DFT results

Calculations on the reaction [C6H5N]H* + SiH2(NEt2)2 → [C6H5N]SiH2(NEt2)* + HNEt2 (SiH2(NEt2)2 = bis(diethylamino)silane) at a full inhibitor layer of aniline (bound by aniline → C6H6N* + ½ H2; 2.7 per nm²) on bare W(110) (1.48 nm² cell, gas at 10 Pa) with transition-state theory on rev-vdW-DF2//r²SCAN+rVV10 (remark: not checked against measurements; an unconfirmed saddle; with estimated vibrations) yield a log10 k_fwd (k_fwd in s⁻¹, adsorbed reactant) at 250 °C of -3.6.
Calculations on the reaction RuO4 → RuO3* + O* at a full inhibitor layer of 1-hexyne (bound by BuCCH → C6H9* + ½ H2; 6.3 per nm²), less one molecule per cell, on clean Ru(0001) (1.57 nm² slab cell, gas phase at 10 Pa) with transition-state theory on optB88-vdW//r²SCAN+rVV10 (remark: not checked against measurements; a structure isn't fully relaxed; from a constrained structure, not a true saddle; the adsorbed precursor is ionized, so this holds only at about one per cell; the inhibitors move aside, over an unknown barrier; the top may be a constrained point on the way into the layer; with estimated vibrations) yield a log10 k_fwd (k_fwd in s⁻¹, adsorbed reactant) at 250 °C of 8.3.
Calculations on the reaction CoCp(CO)2 → Co(C5H5)(CO)* + CO (CoCp(CO)2 = dicarbonyl(cyclopentadienyl)cobalt) at a full inhibitor layer of bis(dimethylamino)dimethylsilane (bound by SiMe2(NMe2)2 + H* → SiC4H12N* + C2H7N; 2.1 per nm²), less one molecule per cell, on OH-terminated amorphous SiO2 (4.1 OH nm⁻²) (1.45 nm² slab cell, gas phase at 10 Pa) with transition-state theory on rev-vdW-DF2//r²SCAN+rVV10 (remark: not checked against measurements; one patch of a glass that a learned potential made; the reference layer relaxed to a lower form; the slab has a lower form; with estimated vibrations) yield a log10 k_fwd (k_fwd in s⁻¹, adsorbed reactant) at 250 °C of -7.9.
Calculations on the reaction LaCp3 → La(C5H5)2* + C5H5* (LaCp3 = tris(cyclopentadienyl)lanthanum) on OH-terminated amorphous HfO2 (6.7 OH nm⁻²) (1.19 nm² slab cell, gas phase at 10 Pa) with transition-state theory on optB88-vdW//r²SCAN+rVV10 (remark: r2SCAN+rVV10 missed its lab check on sticking probabilities; one patch of a glass that a learned potential made; with estimated vibrations) yield a log10 k_fwd (k_fwd in s⁻¹, adsorbed reactant) at 250 °C of 6.0.
Calculations on the reaction [C4H9S]* + TiBr4 → Br* + [C4H9S]TiBr3 at a full inhibitor layer of butanethiol (bound by BuSH → C4H9S* + ½ H2; 6.1 per nm²), less one molecule per cell, on bare Cu(111) (1.48 nm² cell, gas at 10 Pa) with transition-state theory on optB88-vdW//r²SCAN+rVV10 (remark: not checked against measurements; from a constrained structure, not a true saddle; the top may be a constrained point on the way into the layer; with estimated vibrations) yield a log10 k_fwd (k_fwd in s⁻¹, adsorbed reactant) at 400 °C of 2.4 and a log10 of the reaction probability per impingement at T = 400 °C of -8.2.
Calculations on the reaction O-H* + Ru(PhEt)(Et-chd) → O-Ru(PhEt)(Et-chd·H)* (Ru(PhEt)(Et-chd) = (1-ethyl-1,4-cyclohexadiene)(ethylbenzene)ruthenium) on TiN(111), with a full layer of O in the places of the next N, and H on one O in three (0.93 nm² cell, gas at 10 Pa) with transition-state theory on rev-vdW-DF2//r²SCAN+rVV10 (remark: this method missed its lab check on sticking probabilities; a higher saddle may lie on the way; crowded by its periodic images; with estimated vibrations) yield a log10 k_fwd (k_fwd in s⁻¹, adsorbed reactant) at 250 °C of -6.3.
With transition-state theory on rev-vdW-DF2//r²SCAN+rVV10, we obtain for the reaction MoO2Cl2 → MoO2Cl* + Cl* at a full inhibitor layer of butylphosphonic acid (bound by BuPO3H2 → PC4H10O3* + ½ H2; 5.4 per nm²) on bare Co(0001) (1.47 nm² cell, gas at 10 Pa) (remark: not checked against measurements; from a constrained structure, not a true saddle; the inhibitors move aside, over an unknown barrier; the top may be a constrained point on the way into the layer; with estimated vibrations) a log10 k_fwd (k_fwd in s⁻¹, adsorbed reactant) at 400 °C of -15.6.
With transition-state theory on optB88-vdW//r²SCAN+rVV10, we obtain for the reaction O-H* + MoO2(acac)2 → O-MoO(OH)(acac)2* (MoO2(acac)2 = bis(acetylacetonato)dioxomolybdenum) on hydroxylated m-ZrO2(-111) with 4.5 bridging OH/nm² (1.33 nm² slab cell, gas phase at 10 Pa) (remark: r2SCAN+rVV10 missed its lab check on sticking probabilities; crowded by its periodic images; includes a rearrangement of the surface; with estimated vibrations) a log10 k_fwd (k_fwd in s⁻¹, adsorbed reactant) at 250 °C of 0.4.
Calculations on the reaction RuCp2 → Ru(C5H5)* + C5H5* (opening one of the surface's Si-N bonds; RuCp2 = bis(cyclopentadienyl)ruthenium) on amorphous Si3N4 functionalized with fluorine at 4.3 atoms/nm² and NH at 4.3 groups/nm² (1.16 nm² slab cell, gas phase at 10 Pa) with transition-state theory on ωB97M-V//r²SCAN+rVV10 (remark: r2SCAN+rVV10 missed its lab check on sticking probabilities; a higher saddle may lie on the way; crowded by its periodic images; its edge-sharing tetrahedra may be unusually reactive; one patch of a glass that a learned potential made; the saddle covers only part of the step; the slab has a lower form; with estimated vibrations) yield a log10 k_fwd (k_fwd in s⁻¹, adsorbed reactant) at 250 °C of -16.6.
With transition-state theory on HSE06-D3(BJ)//r²SCAN+rVV10, we obtain for the reaction MoCl5 → MoCl4* + Cl* on amorphous Al2O3 with 7.2 F per nm² (1.11 nm² cell, gas at 10 Pa) (remark: r2SCAN+rVV10 missed its lab check on sticking probabilities; includes a rearrangement of the surface; one patch of a glass that a learned potential made; the adsorbed molecule has a nearly broken bond; the saddle may be that of another motion; the slab has a lower form; with estimated vibrations) a log10 k_fwd (k_fwd in s⁻¹, adsorbed reactant) at 250 °C of -0.6.
Calculations on the reaction Si-H* + MoCl5 → Si-Cl* + MoHCl4 at a full inhibitor layer of butanethiol (bound by BuSH + NH2* → C4H9S* + NH3; 3.4 per nm²) on Si(100)-2×1 fully covered by H–Si–Si–NH2 dimers with the same orientation along the row (1.18 nm² slab cell, gas phase at 10 Pa) with transition-state theory on HSE06-D3(BJ)//r²SCAN+rVV10 (remark: not checked against measurements; from a constrained structure, not a true saddle; its electronic state is in doubt; the true top may be higher; with estimated vibrations) yield a log10 k_fwd (k_fwd in s⁻¹, adsorbed reactant) at 400 °C of 7.8.
Calculations on the reaction [C4H9S]* + InCp → C5H5* + [C4H9S]In (InCp = (cyclopentadienyl)indium) at a full inhibitor layer of butanethiol (bound by BuSH → C4H9S* + ½ H2; 5.9 per nm²), less one molecule per cell, on clean Mo(110) (1.54 nm² slab cell, gas phase at 10 Pa) with transition-state theory on rev-vdW-DF2//r²SCAN+rVV10 (remark: not checked against measurements; from a constrained structure, not a true saddle; with estimated vibrations) yield a log10 k_fwd (k_fwd in s⁻¹, adsorbed reactant) at 250 °C of 7.9.
With transition-state theory on optB88-vdW//r²SCAN+rVV10, we obtain for the reaction Si2H6 → SiH2(SiH3)* + H* on Ge(100) (2×1) reconstructed surface with every dimer atom capped by one H (1.28 nm² slab cell, gas phase at 10 Pa) (remark: r2SCAN+rVV10 missed its lab check on sticking probabilities; with estimated vibrations) a log10 k_fwd (k_fwd in s⁻¹, adsorbed reactant) at 250 °C of -2.8.